Computed values

| Formula | System | Functional | Remark | Solution energy (taking up bixbyite Y2O3 and H2O and giving off monoclinic HfO2) [eV per Y] |
|---|---|---|---|---|
| slab model of the orthorhombic Pca21 Hf₀.₅Zr₀.₅O₂ (001) surface (free-standing, 6 cation layers) | polar axis c, Hf and Zr in alternate planes, 1×2 cell, with 2 × (OH⁻ added on the positive face and H⁺ added on the negative face), doped with 1 Y for Hf and 1 interstitial H per 53 Å² cell, dopants in the outermost cation layer at the polarization's positive face | r2SCAN on r2SCAN+rVV10 geometries | not checked against measurements; includes a lasting rearrangement of the host | -1.205 |